Ni₇SnTa₁₆O₄₈ (#12) by r2SCAN+U -> maximum on-site magnetic moment 1.72 μB, magnetisation μ0M 0.17 T
Ba₈Y₃BiSb₄O₂₄ (#221) by hybrid DFT (HSE06) -> calculated energy band gap 4.30 eV